formula  case  functional  remark  reverse barrier [eV]  reaction energy (final less initial state) [eV]
an O vacancy near the interface of amorphous HfO2 on amorphous InGa3Zn2O8  0.7 Å into the amorphous InGa3Zn2O8 from interface 1, total charge 0, reaction: the O vacancy + H2 → 2 H on its cations  HISS  one path at one site in one model; an end point may not be fully relaxed; may include a change elsewhere in the stack; the products have a lower arrangement; not checked against measurements  0.54  1.02